{"compound": "C₁₃H₁₇NO₄S", "space_group": "P2₁, no. 4", "method": "r²SCAN+rVV10 shifted to the HSE06 gap", "refractive index at 589 nm (along b)": 1.60, "refractive index at 589 nm (at 8° from c)": 1.71, "refractive index at 589 nm (nearly perpendicular to the bc plane)": 1.76}
{"compound": "RbLiZrTe3", "space_group": "P21/m", "method": "r²SCAN+rVV10 shifted to the HSE06 gap", "refractive index at 589 nm (at 18° from a)": 2.94, "refractive index at 589 nm (along b)": 3.66, "refractive index at 589 nm (at 38° from c)": 3.89}
{"compound": "CsMgNpTe₃", "space_group": "Cmcm, no. 63", "method": "r²SCAN+rVV10 shifted to the HSE06 gap", "refractive index at 589 nm (along a)": 3.33, "refractive index at 589 nm (along b)": 2.44, "refractive index at 589 nm (along c)": 2.67}
{"compound": "Zn₂ScO₂(PO₄)", "space_group": "C2/c, no. 15", "method": "r²SCAN shifted to the HSE06 gap", "refractive index at 589 nm (nearly perpendicular to the ab plane)": 1.82, "refractive index at 589 nm (along b)": 1.84, "refractive index at 589 nm (at 5° from a)": 1.86}
{"compound": "GdDyCu2O2Se2", "space_group": "P4mm", "method": "r²SCAN shifted to the HSE06 gap", "refractive index at 589 nm (across c)": 2.85, "refractive index at 589 nm (along c)": 2.71}
{"compound": "Ba4AgGaS6", "space_group": "P21/c", "method": "r²SCAN+rVV10 shifted to the HSE06 gap", "refractive index at 589 nm (perpendicular to the ab plane)": 2.35, "refractive index at 589 nm (along b)": 2.36, "refractive index at 589 nm (along a)": 2.41}
{"compound": "Na₂NiSe₂", "space_group": "Cmc2₁, no. 36", "method": "r²SCAN shifted to the HSE06 gap", "refractive index at 589 nm (along a)": 3.13, "refractive index at 589 nm (along b)": 2.39, "refractive index at 589 nm (along c)": 2.63}
{"compound": "BaLaTcN₄", "space_group": "P2₁/m, no. 11", "method": "r²SCAN shifted to the HSE06 gap", "refractive index at 589 nm (along b)": 2.57, "refractive index at 589 nm (nearly perpendicular to the ab plane)": 2.57, "refractive index at 589 nm (at 7° from a)": 2.71}